Computed values

| compound | space group | case | functional | remark | activation energy for diffusion with a frozen-in vacancy concentration [eV] |
|---|---|---|---|---|---|
| MoP (molybdenum phosphide) | P-6m2, #187 | Ga diffusion via vacancies, substitutional on the P site, paired with V_P | PBEsol on r2SCAN geometries | the same calculation in r2SCAN missed its lab check | 1.92 |
| Pd₂Si (palladium silicide) | P-62m, #189 | Pt diffusion via vacancies, substitutional on the Pd site, paired with V_Pd | r2SCAN | this method missed its lab check | 0.97 |
| TiAlN2 | I41/amd | Sb migration by the vacancy mechanism, an ordered alloy, on N's site, paired with a vacancy of N | PBEsol on r2SCAN geometries | the same calculation in r2SCAN missed its lab check | 2.59 |
| Ru₂Al₃ | I4/mmm, #139 | Si diffusion via vacancies, substitutional on the Al site, paired with V_Al | optB86b-vdW on r2SCAN geometries | the same calculation in r2SCAN missed its lab check | 1.06 |
| VN (vanadium nitride) | P-6m2, #187 | Ir diffusion via vacancies, on the V sublattice, in a pair with one V vacancy | PBEsol on r2SCAN geometries | the same calculation in r2SCAN missed its lab check | 2.39 |
| RhSi | Pnma | Pt migration by the vacancy mechanism, on Rh's site, paired with a vacancy of Rh, axes b < a < c | optB86b-vdW on r2SCAN geometries | the same calculation in r2SCAN missed its lab check | 2.68 |
| ZrSi₂ (zirconium disilicide) | Cmcm, #63 | Cd diffusion via vacancies, on Si's site, paired with a Si vacancy, axes c < a < b | optB86b-vdW on r2SCAN geometries | the same calculation in r2SCAN missed its lab check | 1.20 |
| RhAl (rhodium aluminide) | Pm-3m, #221 | Ag diffusion via vacancies, substitutional on the Rh site, paired with V_Rh | optB86b-vdW on r2SCAN geometries | the same calculation in r2SCAN missed its lab check; an upper bound | 3.11 |
| TiSi (titanium monosilicide) | Pnma, #62 | Li diffusion via vacancies, on the Si site, paired with a V_Si, axes b < c < a | r2SCAN | this method missed its lab check | 2.50 |
| Ni₂Al₃ | P-3m1, #164 | Mo diffusion via vacancies, substitutional on the Al site, paired with V_Al | RPBE on r2SCAN geometries | the same calculation in r2SCAN missed its lab check | 0.81 |
| RuSi | Pm-3m | Sc migration by the vacancy mechanism, on Si's site, paired with a vacancy of Si | r2SCAN | this method missed its lab check | 3.56 |
| MoC (molybdenum monocarbide) | P-6m2, #187 | Rh diffusion via vacancies, substitutional on the C site, paired with V_C | r2SCAN | this method missed its lab check; an upper bound | 1.91 |
| Ta₂N (ditantalum nitride) | P-31m, #162 | Ge diffusion via vacancies, substitutional on the Ta site, paired with V_Ta | PBEsol on r2SCAN geometries | the same calculation in r2SCAN missed its lab check | 2.86 |
| ZrC | Fm-3m | Li migration by the vacancy mechanism, on Zr's site, paired with a vacancy of Zr | RPBE on r2SCAN geometries | the same calculation in r2SCAN missed its lab check | 1.74 |
| PtAl₂ (platinum dialuminide) | Fm-3m, #225 | Fe diffusion via vacancies, substitutional on the Al site, paired with V_Al | optB86b-vdW on r2SCAN geometries | the same calculation in r2SCAN missed its lab check | 0.90 |
| Nb₄N₃ | I4/mmm, #139 | Ge diffusion via vacancies, substitutional on the Nb site, paired with V_Nb | RPBE on r2SCAN geometries | the same calculation in r2SCAN missed its lab check | 2.94 |